Calculated properties

r2SCAN+D4 predicts that 1T-GeS2 has a theoretical density of 3.80 g cm⁻³ and an E_hull (compound itself excluded from the hull) of 123 meV per atom. When GeS2 (orthorhombic, Fdd2) is measured, the density is 2.94 g/cm³ (single crystal).